First-principles data

According to r²SCAN, a neutral Cu vacancy (next to 6 Al and 6 Cu) in Pt2Cu3Al2 (R3m) (28-atom cell) has an average outward movement of the atoms coordinating the defect site of -0.012 Å and a displacement d_max of the most displaced host atom of 0.057 Å.